crystal & symmetry & case & method & result \\
\hline
PtSn3S7Te & R3m & neutral point defect S_{Sn}, 24-atom cell, from the pure elements & PET-OMAD-S (machine-learned potential) & formation energy 2.2 eV \\
indium(II) sulfide & - & point defect Ga_{In} in a sheet, 1 in 18 & HSE12s & electron affinity 4.2 eV \\